First-principles data

## m-HfO₂(1̄11)-supported Ir_4 cluster (bare support), most stable cluster geometry obtained, surface reaction not included
r2SCAN+rVV10 results
remark: this method missed its lab check; rests on an intact structure that is metastable against reacting with the surface
island binding energy per atom with respect to well-separated adatoms (> 0 if bound): 1.92 eV
ΔE for detaching one adatom to infinite separation on the surface: 2.58 eV
energy cost of dividing into two surface-bound clusters with 2 and 2 atoms: 2.79 eV